First-principles data

According to DFT (r2SCAN), trigonal GeC in P3m1 has a cell parameter a of 3.226 Å, a lattice constant c of 26.42 Å, a ρ of 5.903 g cm⁻³, a mean nearest-neighbour distance of 1.976 Å, a shortest Ge–X distance (X in the first shell) of 1.976 Å and a longest Ge–neighbour distance in the first coordination sphere of 1.987 Å.